DFT results

formula; symmetry; expt.; functional; result
CuInXeBr4; R3c; -; r2SCAN+rVV10; total magnetic moment per atom 0.00 μB/atom
CrSe; P42/mmc; CrSe (P63/mmc): density = 6.1 g/cm³; DFT-r2SCAN; "calculated density 4.56 g/cm³; energy of cohesion 3.58 eV atom⁻¹"